DFT results

Crystal	Space group	System	Functional	Remark	ω_max(Γ) [1/cm]
SnGe3	P-4m2	+2% biaxial strain in the (100) plane	DFT (r2SCAN)	without LO-TO splitting	254
InCuAg2Au	R3m, no. 160	-	PET-MAD-S 1.6 (machine-learned potential)	without LO-TO splitting	190
BaSrHgAs2	P3m1	-	PET-MAD-S 1.6 (machine-learned potential)	without LO-TO splitting	148
AlGaP2	P-4m2	-1.5% uniaxial strain along [110]	PET-OMAD-S (machine-learned potential)	without LO-TO splitting	428
PbSnBa2O6	P4/mmm, no. 123	-	MACE-MPA-0 (machine-learned potential)	without LO-TO splitting	636
NiBr2	-	atomically thin sheet	DFT (LDA)	without LO-TO splitting	220
Ga2Se2Te	-	sheet	DFT-PBE	without LO-TO splitting	237
FeSi-type RuSi	P213	at 4.5 GPa	DFT-PBE	without LO-TO splitting	443